Simulation summary

Task: estimate the r2SCAN meta-GGA result for Cu4InGaAl2S8 [Amm2] (-1% uniaxial strain along [100]).
Answer: distance from In to its farthest first-shell neighbor 2.465 angstrom and avg. transverse strain ε_T 0.307 %

Q: What does r2SCAN meta-GGA give for BaLuLiTe3 [P21/m] (remark: doubtful)?
A: The reciprocal of the direction-averaged inverse hole effective mass is 0.650 mₑ.

Q: What does EAM (force field) give for Co2Pt4Ni3 [C2/m]?
A: The lowest ω_opt(Γ) (< 0 if imaginary) is 61.89 cm-1.

Q: What does M06-2X give for CS14 [R-3m]?
A: The calculated E_g is 5.96 eV.

Q: What does EAM (force field) give for W4Pd [Fmmm]?
A: The lowest ω_opt(Γ) (< 0 if imaginary) is 60.99 cm-1.

Task: estimate the SCAN result for NiAs-type ZrTe.
Answer: formation energy per atom -0.93 eV per atom

Q: What does HSE06 hybrid DFT give for LiCd2GaTe4 [I-42m] (on the lattice of LiCd2InTe4)?
A: The calculated E_g is 1.95 eV.

Q: What does GW (G0W0 from r2SCAN) give for Ga4B3As7 [R3m]?
A: The calculated E_g is 0.99 eV.

Q: What does r2SCAN meta-GGA give for Sr2RuCuZn6 [C2/m]?
A: The length of lattice vector a is 11.12 angstrom, the lattice constant b is 6.443 angstrom, the cell parameter along the c axis is 6.816 angstrom, the ρ is 5.923 g/cm³, the mean nearest-neighbour distance is 2.558 angstrom and the cell angle beta (conventional cell) is 122.8 °.

Task: estimate the LMBJ result for K4Au2PBi [Amm2] (-1% uniaxial strain along [100]).
Answer: calculated minimum vertical band gap 1.728 eV

Task: estimate the MACE-MPA-0 (machine-learned potential) result for In4SiO8 [C2/m].
Answer: bulk modulus B_0 97 GPa

Task: estimate the r2SCAN+rVV10 result for HfPtS3Te [P3m1] (on the lattice of TiPtS3Te).
Answer: calculated minimum vertical band gap 1.045 eV

Task: estimate the DFT-LDA result for Ag6AlIn3 [Cm] (remark: doubtful: it includes the strain energy of another functional's geometry).
Answer: formation energy per atom 0.00 eV per atom

Task: estimate the HSE06 hybrid DFT result for Pb2ZrSnO6 [P4/mmm].
Answer: calculated E_g 3.59 eV

Q: What does r2SCAN meta-GGA give for Ag3Mn3VTe8 [R-3m]?
A: The volume is 25.7 Å³ per atom.

Q: What does HSE06 hybrid DFT give for KAuTeSe2 [C2/c] (remark: doubtful: it includes the strain energy of another functional's geometry)?
A: The formation energy per atom is -0.49 eV per atom.